DFT results

tetragonal rhodium platinum indium boride Rh2PtInB (P4/mmm, tetragonal) / r²SCAN / average Rh Bader charge -0.25 e / average Pt Bader charge -0.58 e / average In Bader charge 0.94 e / average B Bader charge 0.13 e